substitutional Ga on an Al site near the amorphous Al₂O₃/amorphous InGa₃Zn₂O₈ interface (z = 0.3 Å into a-Al₂O₃ (z = 0 at interface 2), bonding neighbors: 4 O) was studied in HSE06 (remark: one site in one model; a metastable level; the glass itself may hold the carrier; this method missed its lab check; includes rebonding), where its vertical trap level ET − EV(a-InGa₃Zn₂O₈) for charge +1 → 0 equals 2.74 eV, its reorganization energy in the final charge state, q = +1 → 0 equals 1.91 eV and its ΔQ (+1/0) equals 4.3 amu^½ Å.